Calculated properties

## spinel Cr₂MgO₄
Boltzmann equation in r2SCAN+U results
off-diagonal share of the phonon thermal conductivity at 300 K in an r2SCAN+U BTE calculation: 1.27 %
average frequency-normalised phonon broadening at 300 K at the r2SCAN+U level: 0.4 %

## BaV3O8 (P21/m)
Boltzmann equation in r2SCAN+U results
off-diagonal share of the phonon thermal conductivity at 300 K in an r2SCAN+U BTE calculation: 45.68 %
r2SCAN+U BTE mode-averaged phonon linewidth normalized by frequency at 300 K: 7.68 %

## Cu₂SrRaO₄ (P4/mmm, tetragonal)
Boltzmann equation in r2SCAN+U results
off-diagonal share of the phonon thermal conductivity at 300 K in an r2SCAN+U BTE calculation: 5.34 %
r2SCAN+U BTE mode-averaged phonon linewidth normalized by frequency at 300 K: 3.17 %

## NiLi₂O₂ (P3̄m1, trigonal)
Boltzmann equation in r2SCAN+U results
off-diagonal share of the phonon thermal conductivity at 300 K in an r2SCAN+U BTE calculation: 3.00 %
r2SCAN+U BTE mode-averaged phonon linewidth normalized by frequency at 300 K: 1.90 %

## V₂ZnO₄ (I4₁/a, tetragonal)
Boltzmann equation in r2SCAN+U results
off-diagonal share of the phonon thermal conductivity at 300 K in an r2SCAN+U BTE calculation: 1.00 %
r2SCAN+U BTE mode-averaged phonon linewidth normalized by frequency at 300 K: 0.90 %

## NiSb2O4 (P42/mbc)
Boltzmann equation in r2SCAN+U results
off-diagonal share of the phonon thermal conductivity at 300 K in an r2SCAN+U BTE calculation: 9.00 %
r2SCAN+U BTE mode-averaged phonon linewidth normalized by frequency at 300 K: 2.00 %

## CoTi₂O₁₀P₂ (P2₁/c, monoclinic)
Boltzmann equation in r2SCAN+U results
off-diagonal share of the phonon thermal conductivity at 300 K in an r2SCAN+U BTE calculation: 12.69 %
r2SCAN+U BTE mode-averaged phonon linewidth normalized by frequency at 300 K: 1.79 %

## CdCuRaF₇ (P2₁/c, monoclinic)
Boltzmann equation in r2SCAN+U results
off-diagonal share of the phonon thermal conductivity at 300 K in an r2SCAN+U BTE calculation: 42.35 %
r2SCAN+U BTE mode-averaged phonon linewidth normalized by frequency at 300 K: 5.35 %